Calculated properties

Cd₂AgInS₄ (#8) by r2SCAN → Debye temperature (elastic) 207.9 K